{"compound": "LiNb2S4", "space_group": "R-3m", "method": "optB86b-vdW", "net moment [μB/atom]": 0.00}
{"compound": "(1 1 1)-oriented Zr2Si3 surface", "space_group": "Pmma", "method": "r2SCAN", "work function [eV]": 4.16}
{"compound": "(1 1 0)-oriented AgZn3Pd(PO4)3 surface", "space_group": "C2/c", "method": "r²SCAN+rVV10", "surface energy [J/m2]": 0.78}
{"compound": "TlPO2F2", "space_group": "Cmcm", "method": "r²SCAN+rVV10", "net moment [μB/atom]": 0.00}
{"compound": "Na3TeF", "space_group": "Pm-3m", "method": "r2SCAN", "binding energy of a hydrogen-like acceptor [meV]": 352.73, "orbital radius of a hydrogen-like acceptor [Å]": 2.4, "binding energy of a hydrogen-like donor [meV]": 55.83, "orbital radius of a hydrogen-like donor [Å]": 14.2, "static permittivity that screens a point charge": 9.3}
{"compound": "GaAl4N5", "space_group": "R3m", "system": "(11-20) surface", "method": "r²SCAN+rVV10", "surface energy [J/m2]": 2.59}
{"compound": "(10-10)-oriented Ni3HgIn2 surface", "space_group": "P6/mmm", "method": "r2SCAN", "adsorption energy of whole CO2 in r2SCAN [eV]": -0.22}
{"compound": "Cu2VBr5", "space_group": "I4/m", "method": "r2SCAN", "lead of parallel spins over the best other order [meV per magnetic atom]": 43}
{"compound": "Mg3SnN", "space_group": "Pm-3m", "method": "r2SCAN", "density [g/cm³]": 4.12, "energy above competing phases [meV/atom]": 91, "cohesive energy [eV/atom]": 3.12, "states at Fermi level [per eV per atom]": 0.58}
{"compound": "TiNbN2", "space_group": "C2/m", "method": "r2SCAN", "energy of formation [eV/atom]": -1.56}
{"compound": "FeRh", "space_group": "P4/nmm", "expt.": "FeRh (CsCl-type, Pm-3m): saturation moment per atom 1.85 μB (polycrystal, 52.0 at.% Rh; high-temperature ferromagnetic phase, extrapolated to 0 K, magnetization)", "method": "r2SCAN", "net moment [μB/atom]": 2.16}
{"compound": "Ta21Se5S4", "space_group": "P4", "method": "r²SCAN+rVV10", "energy of formation [eV/atom]": -0.49}
{"compound": "Ba3YIn2O4", "space_group": "P2_1/m", "method": "r2SCAN", "computed band gap [eV]": 0.00}
{"compound": "K3NaFe2O8", "space_group": "C2/c", "system": "(001) surface", "method": "the study of adsorption in HSE06+D4 (starting from r²SCAN's structures)", "adsorption energy of H by HSE06+D4 [eV]": -1.21}
{"compound": "ferrielectric CuInP2S6", "method": "r2SCAN", "computed band gap [eV]": 1.88}
{"compound": "Ca3TbAu2As4", "space_group": "R-3m", "method": "r2SCAN", "remark": "4f moments left out", "net moment [μB/atom]": 0.00}